{"compound": "Ba3Zn2Sc2P2O5", "space_group": "I4/mmm", "method": "r²SCAN", "volume [Å³ per atom]": 17.3}
{"compound": "Tl2BaGeTe4", "space_group": "P-421c", "method": "r²SCAN", "volume [Å³ per atom]": 35.8}
{"compound": "Mg3MoN4(10-10) surface", "space_group": "P63mc", "method": "r²SCAN", "ionization potential [eV]": 4.75}
{"compound": "SnGe2Sb", "space_group": "P-3m1", "method": "r2SCAN+rVV10", "energy of formation [eV per atom]": 0.03}
{"compound": "Rb3Bi2CuS5", "space_group": "P2/c", "method": "r2SCANh", "calculated band gap [eV]": 1.50}
{"compound": "B4O3N2(011) surface", "space_group": "Fdd2", "method": "r²SCAN", "remark": "may be polar", "surface energy [J/m²]": 1.28}
{"compound": "Be2(BO3)(NO3)", "space_group": "Pma2", "method": "r²SCAN", "net moment [μB per atom]": 0.00}
{"compound": "NbNi3P3", "space_group": "Pnma", "method": "r2SCAN+rVV10", "calculated band gap [eV]": 0.00}
{"compound": "SrNi4B4", "space_group": "P42/n", "method": "r²SCAN", "energy of formation [eV per atom]": -0.28}
{"compound": "PtIn3", "space_group": "Immm", "system": "(031) surface", "method": "r²SCAN", "work function [eV]": 3.89}
{"compound": "ZnAl2Si2", "space_group": "Pmma", "method": "r²SCAN", "energy of formation [eV per atom]": 0.03}
{"compound": "YNiCoO4", "space_group": "P21/m", "method": "r2SCAN+U", "density [g/cm³]": 5.24, "energy above competing phases [meV/atom]": 120}
{"compound": "Ag2IrGa", "space_group": "P4/nmm", "method": "r²SCAN", "density [g/cm³]": 12.51, "energy above competing phases [meV/atom]": 160, "cohesive energy [eV/atom]": 3.99, "states at Fermi level [per eV per atom]": 0.39}
{"compound": "Ti4MoNi3", "space_group": "Im-3m", "method": "r²SCAN", "energy of formation [eV per atom]": -0.31}
{"compound": "Ni2Pd5Sb", "space_group": "I4/mmm", "system": "double counting: fixed, bands: r2scan, kelvin: 600", "method": "r2SCAN+DMFT at 600 K with a fixed double counting, paramagnetic", "paramagnet's gap by DMFT [eV]": 0.0, "paramagnet's largest lasting local moment along one axis by DMFT [μB]": 0.60, "largest instantaneous local moment along one axis by DMFT [μB]": 1.04}
{"compound": "Tl2Cd3Te4", "space_group": "P-3m1", "system": "(11-22) surface", "method": "r2SCAN+rVV10", "surface energy [J/m²]": 0.36}